First-principles data

According to HSE06 on r2SCAN+rVV10 geometries, polar orthorhombic HfO2 (space group Pca2_1) with 6.25% of the cations replaced by Nb and 3.12% of the anions replaced by N (zero stress, single Hf30Nb2O62N2 SQS, lowest-energy unconstrained switching path found, 32 f.u. reversed) has a calculated VBM–CBM gap (at the transition state) of 4.5 eV.

According to HSE06 on r2SCAN+rVV10 geometries, the polar Pca2₁ phase of ZrO2 with 6.25 cat.% Ni and compensating vacancies on 3.12% of O sites (zero stress, single Zr30Ni2O62 SQS, lowest-energy unconstrained switching path found, 32 f.u. reversed) has a calculated VBM–CBM gap (at the transition state) of 4.4 eV.

According to rev-vdW-DF2, a stack of MoSe2, WSe2 and WSe2 (bottom to top) in AbA CaC AcA stacking (sites lettered from the bottom, anions in capitals, strained to a common lattice) (remark: not checked against measurements) has a calculated VBM–CBM gap of 1.1 eV.

At the DFT-r2SCAN level, Hf0.5Zr0.5O2 in the antipolar Pbca structure with a cation-site Si doping level of 6.25% (ε_xx = ε_yy = -2% referred to the polar phase's (111) plane, this phase's own lowest-energy orientation, one SQS realization, Hf15Zr15Si2O64) (remark: not checked against measurements) shows a calculated VBM–CBM gap (counting any defect levels) of 4.1 eV.

At the DFT (LDA) level, polar orthorhombic Hf0.5Zr0.5O2 (space group Pca2_1) with 3.12% of the cations replaced by Gd and 1.56% of the anions replaced by F (zero external stress, random alloy modelled by one Zr16Hf15GdO63F SQS) (remark: not checked against measurements; 4f levels left out) shows a calculated VBM–CBM gap (counting any defect levels) of 4.0 eV.

At the HSE06 on r2SCAN+rVV10 geometries level, wurtzite AlN with Ca on 8.33% of the cation sites and Si on 8.33% of the cation sites ((0001) film at -2% biaxial strain, one quasi-random Al40Ca4Si4N48 cell, lowest unconstrained path found for polarization reversal in 48 formula units) shows a calculated VBM–CBM gap (at the transition state) of 4.3 eV.

At the HSE06 on r2SCAN+rVV10 geometries level, polar orthorhombic HfO2 (space group 29) with a cation-site Ce fraction of 6.25% ((111) film with ε_xx = ε_yy = +3% in the film plane, one Hf30Ce2O64 SQS supercell, all polar units switched together via the tetragonal phase) (remark: the tetragonal structure is distorted) shows a calculated VBM–CBM gap (at the transition state) of 3.9 eV.

According to r2SCAN+rVV10, Zr-doped tetragonal HfO2 (P42/nmc, 25% cation substitution) with dopants sequentially filling adjacent cation planes perpendicular to the a axis of the polar phase (fully relaxed Hf24Zr8O64 supercell) has a calculated VBM–CBM gap (counting any defect levels) of 4.9 eV.

At the HSE06 on r2SCAN+rVV10 geometries level, vacancy-containing Hf0.5Zr0.5O2, antipolar o-phase (Pbca), 1.56% of O lattice sites unoccupied without compensation (ε_xx = ε_yy = -2% referred to the polar phase's (001) plane, this phase's own lowest-energy orientation, one SQS realization, Hf16Zr16O63) (remark: not checked against measurements) shows a calculated VBM–CBM gap (counting any defect levels) of 2.4 eV.

According to HSE06 on r2SCAN+rVV10 geometries, polar Pca2₁ ZrO2 with cation-site fractions of 3.12% In and 3.12% Ta (zero external stress, random alloy modelled by one Zr30InTaO64 SQS) (remark: not checked against measurements) has a calculated VBM–CBM gap (counting any defect levels) of 5.2 eV.

At the DFT (LDA) level, monoclinic Hf0.5Zr0.5O2 (P21/c) (ε_xx = ε_yy = +2% referred to the polar phase's (011) plane, this phase's own lowest-energy orientation, one SQS realization, Hf16Zr16O64) (remark: not checked against measurements) shows a calculated VBM–CBM gap of 4.0 eV.

According to DFT-HSE06, aluminum and tantalum co-doped tetragonal-phase HfO2 (P42/nmc), at 3.12% and 3.12% of cation sites, respectively (zero external stress, random alloy modelled by one Hf30AlTaO64 SQS) (remark: not checked against measurements; the tetragonal cell is distorted, and is tetragonal only on average) has a calculated VBM–CBM gap (counting any defect levels) of 5.7 eV.

According to DFT (LDA), m-ZrO2 (P21/c) with Ce on 12.5% of cation sites, arranged so the dopants fill neighbouring cation planes in turn, the planes normal to the polar phase's b axis (fully relaxed Zr28Ce4O64 supercell) (remark: not checked against measurements) has a calculated VBM–CBM gap (counting any defect levels) of 2.2 eV.

According to DD-PBE0 on r2SCAN+rVV10 geometries, rutile-type TiO2 with 1 Ca and 2 Ta substituted on the Ti sublattice per 16-formula-unit cell (lowest-energy config. found, stress σ = 0, s.g. P1) (remark: not checked against measurements; the rutile cell can't hold a distortion that may lower it) has a calculated VBM–CBM gap of 3.1 eV.

At the HSE06 on r2SCAN+rVV10 geometries level, TiO2:Gd (α-PbO2 structure, 2 Gd_Ti and 1 V_O in the 16-f.u. cell) (lowest-energy config. found, stress σ = 0, s.g. P1) (remark: not checked against measurements; the α-PbO2-type cell is partly reconstructed; the α-PbO2-type cell's phonons weren't tested; 4f levels left out) shows a calculated VBM–CBM gap of 4.2 eV.

According to HSE06 on r2SCAN+rVV10 geometries, rutile-type TiO2 with 1 Al and 1 Ta substituted on the Ti sublattice per 16-formula-unit cell (lowest arrangement found, stress-free, space group Fmmm) (remark: not checked against measurements) has a calculated VBM–CBM gap of 3.4 eV.